crystal & space group & functional & elastic constant C33 [GPa] & elastic constant C44 [GPa] & elastic constant C66 [GPa] & measured \\
\hline
rock-salt CaO & Fm$\bar{3}$m, #225 & rev-vdW-DF2 & 225 & 77.0 & 77.0 & C44 = 80.03 GPa (lime, single crystal, 298 K) \\
Ni3Si & Pm-3m & DFT-r2SCAN & 349 & 150 & 150 & - \\